Calculations on a lithium atom occupying a molybdenum lattice site in MoP2 (space group Cmc2_1, no. 36) (site fraction 1/12) with SevenNet-l3i5 (machine-learned potential) yield a substitution energy E_sub of 1.36 eV. With MACE-MPA-0 (machine-learned potential), we obtain for an indium atom occupying a zinc lattice site in Cu2Se4SiZn (space group I-42m, no. 121) (site fraction 1/4) a substitution energy E_sub of 0.62 eV. With BEEF-vdW, we obtain for Br substituting for Cl in Cu2Te2O5Cl2 (space group P-4) (1 in 8) (remark: not the ground state; doubtful: it includes the strain energy of another functional's geometry) a substitution energy E_sub of 0.30 eV. With r2SCAN+rVV10, we obtain for a zinc atom occupying a cobalt lattice site in Co2IrSc4 (space group R-3m, no. 166) (site fraction 1/8) a substitution energy E_sub of -0.72 eV.